{"formula": "Sm2TlTe", "sg": "Cmcm", "xc": "HSE06", "remark": "4f levels left out", "computed VBM–CBM gap [eV]": 0.00}
{"formula": "tetragonal Ca3Ga2O6", "sg": "I4/mmm, no. 139", "xc": "HSE06", "computed VBM–CBM gap [eV]": 3.30}
{"formula": "ThCu2As2", "sg": "Pnma", "xc": "HSE06", "computed VBM–CBM gap [eV]": 0.00}
{"formula": "Zr3Bi", "sg": "I-4", "expt.": "Zr3Bi (A15, Pm-3n): band gap 0 eV (a metal, no gap)", "xc": "r²SCAN", "computed VBM–CBM gap [eV]": 0.00}
{"formula": "tetragonal MgGa2SiAs4", "sg": "I-42m, no. 121", "xc": "r2SCANh", "computed VBM–CBM gap [eV]": 1.69}
{"formula": "orthorhombic LaNiB3O7", "sg": "Cmme, no. 67", "xc": "r2SCANh", "computed VBM–CBM gap [eV]": 4.55}
{"formula": "monoclinic Bi24CrSb7Te48", "sg": "Cm, no. 8", "xc": "HSE06", "computed VBM–CBM gap [eV]": 0.78}
{"formula": "orthorhombic BaTm2S4", "sg": "Pnma, no. 62", "xc": "HSE06", "remark": "4f levels left out", "computed VBM–CBM gap [eV]": 2.63}